Compound  Symmetry  Theory  Electron effective mass m* [m₀]
As2STeSe  P2/m, #10  MVS  0.18